Calculated properties

LuInF6 in R-3, #148, (01-12)-oriented surface, atoms: as cut, against: GaAs | r²SCAN+rVV10 | ionisation energy IE at the slab's level of DFT 10.90 eV | electron affinity calculated with the slab's functional 5.36 eV | barrier for electrons from GaAs by the slab's functional -1.27 eV | barrier for holes from GaAs by the slab's functional 5.77 eV | limiting barrier from GaAs by the slab's functional -1.27 eV